- Li1 Mo2 O8 Tl3(10-10) in P6_3mc: r²SCAN surface energy 0.25 J/m2
- Tl3AlCl6 in Cmc21, (010) surface: r²SCAN+rVV10 surface energy 0.15 J/m2
- CoGe2 in Cmce, (201) surface, no spin: r²SCAN surface energy 1.21 J/m2
- Li3YIn4 in Im-3m, (110) surface: r²SCAN+rVV10 surface energy 0.78 J/m2
- As2 S1 Y3(010) in Immm: r²SCAN+rVV10 surface energy 0.90 J/m2
- Al2 C1 S1(102) in I-42d: r²SCAN+rVV10 surface energy 1.82 J/m2
- Ba2 N8 Si5(001) in Pmn2_1: r²SCAN (remark: may be polar) surface energy 2.02 J/m2
- ordered Ga0.25Al0.75As(310) in P-43m: r²SCAN (remark: perhaps lowered by a distortion) surface energy 1.08 J/m2
- Br1 Gd3 O8 Si2(110) in Ima2: r²SCAN surface energy 0.97 J/m2
- rhombohedral Mn5Al8(11-20): r²SCAN surface energy 1.36 J/m2
- Mn3 Ta1(01-12) in P3m1: r²SCAN surface energy 2.56 J/m2
- MoIr3 in P63/mmc, (0001) surface: r²SCAN surface energy 2.73 J/m2
- Mg6 S1 Se5(11-20) in P31m: r²SCAN surface energy 0.53 J/m2
- Nb4 O15 Sr3 Ti1(110) in Pc: r²SCAN surface energy 1.09 J/m2
- Hf5N2 in C2/c, (22-1) surface: r²SCAN surface energy 2.05 J/m2
- KAuSn in C2/m, (001) surface: r²SCAN surface energy 0.20 J/m2
- Al6 Fe6 Hf1(101) in Immm: r²SCAN surface energy 2.18 J/m2
- Ba3 Bi1 O1(110) in Pm-3m: r²SCAN+rVV10 surface energy 0.51 J/m2
- rubidium zinc phosphate (RbZnPO4) in P2_1, (100)-oriented surface: r²SCAN surface energy 0.47 J/m2
- Na8BeAl4Si7O24Cl2 in P-4, (110) surface: r²SCAN surface energy 0.89 J/m2
- sodium triniobate (NaNb3O8) in P2_1/c, (10-1)-oriented surface: r²SCAN surface energy 0.96 J/m2
- ordered Ba0.2Sr0.8O(201) in C2/m: r²SCAN surface energy 0.74 J/m2
- Bi10 Te3(10-14) in R-3m: r²SCAN+D4 surface energy 0.45 J/m2
- B3 Nb2(010) in Cmcm: r²SCAN surface energy 3.08 J/m2